formula & symmetry & system & method & remark & result \\
\hline
water-solvated [Cu(C$_{4}$H$_{2}$O$_{4}$)(H$_{2}$O)$_{3}$] complex & - & square pyramidal, doublet, ligand bound by 2 carboxyl O; ligand, in any protonation state: maleate & ωB97M-V/SMD//B3LYP-D4 with no outer waters & - & intrinsic atomic orbital charge on Cu 1.43 e; intrinsic atomic orbital charge on the maleate ligand -1.65 e; mean intrinsic atomic orbital charge per water ligand 0.07 e; intrinsic atomic orbital charge on the most positive H 0.439 e; spin population on Cu 0.75 \\
Sc$_{2}$RuIn & P4/mmm & averaged over orientations, single crystal with fully diffuse surfaces & r²SCAN + a Boltzmann size-effect model & not checked against measurements; its bulk resistivity comes from a calculation that missed its lab check & square-wire resistivity at 295 K (5 nm wide) 58.3 μΩ cm; square-wire resistivity at 295 K (10 nm wide) 36.2 μΩ cm; square-wire resistivity at 295 K (20 nm wide) 25.1 μΩ cm; square-wire resistivity at 295 K (50 nm wide) 18.6 μΩ cm \\
Ge-substituted Pca2₁ ZrO$_{2}$, 6.25% of cation sites & - & clamped to the polar phase's (001) plane at +2% biaxial strain, in its own lowest orientation, one quasi-random Zr30Ge2O64 cell & DFT (PBEsol) & not checked against measurements & energy relative to the polar Pca21 film -9.8 meV per formula unit \\
Li$_{2}$AgSn & Fm$\bar{3}$m & r2SCAN structure & r²SCAN + SOC & the lattice has imaginary phonons at 295 K in one or more functionals & ballistic conductance per area (across the (001) plane) 0.676 ×10¹⁵ S/m²; ballistic conductance per area (across the (110) plane) 0.710 ×10¹⁵ S/m²; ballistic conductance per area (across the (111) plane) 0.722 ×10¹⁵ S/m² \\
HI on Mo/N-terminated β-Mo$_{2}$N(001) & - & - & detailed balance with unit sticking on optB88-vdW//rev-vdW-DF2 & the same calculation in rev-vdW-DF2 missed its lab check on binding energies & log10 of the desorption rate constant in s⁻¹ (200 °C) 6.4; log10 of the desorption rate constant in s⁻¹ (300 °C) 7.8; log10 of the desorption rate constant in s⁻¹ (400 °C) 8.8 \\
amorphous MoN with one Mo atom replaced by Ru & - & mean over sites & PBEsol on r²SCAN geometries & not checked against measurements; a learned potential made the glass; only 2 sites gave a value; sites were chosen for an easy hop of the host's atom & binding energy to a neighbouring Mo vacancy (positive if they attract) 0.12 eV; activation energy of the vacancy hop relative to Mo's own (barrier difference less binding) -0.38 eV \\
clean RuAl(110) surface & - & I atom (bonded to Hf, and to 2 Ru of the surface; one of 2 alike) of intact adsorbed HfI4, coverage 1.00 per nm² & r²SCAN+rVV10 & partly dissociated, with a bond stretched by over 18% & bond length I-Hf 2.96 Å; shortest bond length I-Ru (to the surface) 2.86 Å; longest bond length I-Ru (to the surface) 2.92 Å; height above the adsorbate-free surface's top heavy atom 2.6 Å \\
the gas-phase dissociative electron attachment e⁻ + AsCl2(NHtBu) → AsCl(NHtBu) + Cl⁻ & - & - & B2GP-PLYP-D3(BJ)//ωB97X-D3(BJ) & not checked against measurements & thermochemical threshold energy at 0 K -0.23 eV \\
gaseous WO(NMe2)2⁻ & - & doublet, anion of: bis(dimethylamido)oxotungsten & ωB97X-D3(BJ) & - & W-O distance 1.727 Å; shortest W-N distance (center to ligand) 2.010 Å; longest W-N distance (center to ligand) 2.016 Å; N-W-N angle 116 degrees; smallest N-W-O angle 120 degrees; largest N-W-O angle 123 degrees \\
first intermediate in the aqueous cleavage of the Ge-N bond of Ge(OH)3-NHGeH3 (a cluster model of germanium oxynitride) by F⁻ & - & 3 further explicit waters, etchant at 1 mol/L, associative path; at this point: adduct & B3LYP-D4/C-PCM & - & Ge-N distance (bond to the leaving group) 1.846 Å; Ge-F distance (new bond) 1.967 Å; angle between the new bond and the bond to the leaving group 87 degrees \\
amorphous In-Zn oxide (In:Zn = 1:2) & - & In atom (neighbours O at 2.15, 2.18, 2.21, 2.25, 2.25 and 2.25 Å; nearest metal Zn at 2.98 Å; 3.53 Å from the defect) at an O vacancy (charge +1; the missing O was bonded to 2 In and 2 Zn; nearest metals In at 1.8 Å, Zn at 2.0 Å, In at 2.6 Å, Zn at 3.0 Å and Zn at 3.0 Å) & r2SCAN meta-GGA & not checked against measurements; a learned potential made the glass; this method's Ga and In couplings were 30 to 70% too small in two measured radicals; the isotropic part lacks core polarization; this form is never the stable one in HSE06 & isotropic ¹¹⁵In hyperfine coupling -35.7 MHz; principal ¹¹⁵In hyperfine value (smallest in size) -34.8 MHz; principal ¹¹⁵In hyperfine value (middle in size) -36.0 MHz; principal ¹¹⁵In hyperfine value (largest in size) -36.3 MHz \\
otherwise H-covered Si(001)-2×1 with rebonded SB steps & - & reaction PH2* + H* → PH* + H2(g) (elimination from an adsorbed fragment; the group's H leaves with the other site's H) at two neighbouring rebonded atoms at a step's foot (Si-PH2 and Si-H), 4.73 nm² cell & RPBE//r²SCAN+rVV10 & not checked against measurements; the saddle may be that of another motion & activation barrier 2.28 eV \\
amorphous In-Ga oxide (In:Ga = 1:1) & - & O vacancy holding two H (charge +1; as H2; the missing O was bonded to 1 In and 2 Ga; nearest metals Ga at 1.8 Å, In at 2.1 Å, Ga at 3.0 Å, Ga at 3.0 Å and Ga at 3.2 Å) & r2SCAN meta-GGA & not checked against measurements; a learned potential made the glass; it may ionize in a larger cell; this form is never the stable one in HSE06 & standard deviation of the whole ESR pattern from In, Ga and H hyperfine splittings 144.4 mT; standard deviation of the whole ESR pattern from In, Ga and H hyperfine splittings (without the nucleus that adds most) 80.3 mT; participation ratio of the spin (as a share of a cell of about 180 atoms) 0.046 \\
monoclinic HfO$_{2}$ & - & H–N complex (H$_{\mathrm{i}}$–N$_{\mathrm{O}}$), charge +1, spin 1/2, on the O site with 3 Hf at a mean 2.08 Å, about C1 symmetry, nucleus: O with 3 Hf at 2.05 to 2.16 Å, 2.5 Å from the atom with the most spin & DD-PBE0 on HSE06 geometries & this charge is never the stable one & isotropic ¹⁷O hyperfine coupling a -21.3 MHz; axial ¹⁷O hyperfine coupling b (A∥ = a + 2b) -17.7 MHz; net spin on the atom (in its Voronoi cell) 0.104 electrons \\
the gas-phase dissociative electron attachment e⁻ + GaCl2I → GaClI + Cl⁻ & - & - & r²SCAN-D4//ωB97X-D3(BJ) & not checked against measurements & thermochemical threshold energy at 0 K 0.41 eV \\
amorphous Al2O3 with 7.2 OH per nm² & - & reaction HfCp(OMe)3 → Hf(C5H5)(OMe)2* + OMe* (HfCp(OMe)3 = (cyclopentadienyl)trimethoxohafnium), 1.11 nm² cell & r²SCAN+rVV10 & this method missed its lab check on barriers; a lower path may exist; crowded by its periodic images; one patch of a glass that a learned potential made; the slab has a lower form & activation barrier (from the adsorbed state) 0.52 eV; transition-state energy (relative to the separated reactants) -1.50 eV \\